At the PBEsol level, wolframite-type scandium orthotantalate (110) (film thickness 11.0 Å) shows a calculated direct band gap of 3.379 eV.
At the PBEsol level, F on the O site (FO) (site 7 of 8) in ordered Hf0.5Ti0.5GeO4 (Pm) (site fraction 1/32) (remark: doubtful: the moment doesn't fit the electron count, so bands are partly filled on this k-mesh) shows a net spin magnetic moment per cell of 0.561 Bohr magnetons and a max. atomic spin moment ms of 0.095 Bohr magnetons.
According to r2SCAN+SOC, Sn4AuPd (P4/mmm) (remark: doubtful: it includes the strain energy of another functional's geometry) has a formation enthalpy of -0.19 eV/atom.
According to LDA, Ge3Si3C2 (Pm) (remark: doubtful: it includes the strain energy of another functional's geometry) has a formation enthalpy of 0.50 eV/atom.
According to PBEsol, Pb3SrNaB3N6 (R-3m) has an incompressibility of 82 GPa.
According to evGW@r2SCAN, S on the O site (SO) (site 2 of 7) in ordered PbZr0.75Ti0.25O3 (Cm) (8.33% S doping) has a calculated largest energy gap near the Fermi level of 3.346 eV and a calculated energy of the lowest unoccupied state relative to the highest occupied state of 3.346 eV.
According to HSE06, the (0001) surface of YF3 (P-3c1) (6.9 Å film) has an E_vac − E_CBM of 1.21 eV.
According to PBEsol, Pb on the Al site (PbAl) in AlRh3 (P4/mbm) (site fraction 1/8) has a density of states N(E) averaged over approximately EF ± 0.4 eV of 0.865 states/eV per atom.
According to HSE06, Cd on the Ga site (CdGa) in pentamagnesium digallide (C2/c) (site fraction 1/8) has an energy of substitution of 0.35 eV.
At the r²SCAN level, Sb substituting for Pt in L12 MnPt3 (Pm-3m) (1 in 24) (remark: doubtful) shows a net spin magnetic moment per cell of 36.14 Bohr magnetons.
According to optB88-vdW, Fe on the Ni site (FeNi) in Al3CuNi (P3m1) (25% Fe doping) has a density of states N(E) averaged over approximately EF ± 0.4 eV of 0.271 states/eV per atom.
At the r²SCAN level, Sb on the Zn site (SbZn) in distrontium zinc disilicate (P-42_1m) (site fraction 1/4) (remark: doubtful) shows a calculated largest energy gap near the Fermi level of 1.756 eV.